First-principles data

Crystal; Space group; System; Theory; Magnetic-ion share of the DMFT DOS at the gap edge where that share is smaller (0 if gapless or if a wide band sets the gap) [%]
hcp Fe; P63/mmc; double counting: fixed, kelvin: 600; r²SCAN+DMFT at 600 K with a fixed double counting; 0.00
LuFe2Si2; I4/mmm; double counting: fixed, kelvin: 600; r²SCAN+DMFT at 600 K with a fixed double counting; 0.00